Simulation summary

[MACE-MPA-0 (machine-learned potential)] MgGeO₃ [C2/m], neutral vacant Mg site, 30-atom simulation cell, with respect to the elemental phases: formation energy = 9.0 eV
[DFT (PBE)] GaAlP2 [R3m], neutral O interstitial, 28-atom cell, from the pure elements: formation energy = -1.9 eV
[DFT (PBE)] ScIn₃O₆ [R3], neutral vacant In site (site 1 of 3), 30-atom simulation cell, with respect to the elemental phases: formation energy = 8.2 eV
[DFT (PBE)] Ti₆GaPb [P6̄m2], neutral Pb antisite on the Ti site (site 2 of 2), 24-atom simulation cell, with respect to the elemental phases: formation energy = 1.3 eV
[DFT-LDA] HfSn2GeO8 [Cmm2], neutral O vacancy (site 3 of 4), 24-atom cell, from the pure elements (remark: doubtful: it includes the strain energy of another functional's geometry): formation energy = 4.4 eV
[DFT (PBEsol)] KMgP [P4/nmm], neutral K vacancy, 24-atom cell, from the pure elements: formation energy = 2.0 eV
[PET-OMat-S (machine-learned potential)] ordered Sc₀.₆Al₀.₄N [R3̄m], neutral vacant Sc site (site 2 of 2), 40-atom simulation cell, with respect to the elemental phases: formation energy = 8.9 eV
[DFT (PBEsol)] Sn₅SiGe₆ [P3m1], neutral vacant Sn site (site 1 of 5), 36-atom simulation cell, with respect to the elemental phases: formation energy = 2.2 eV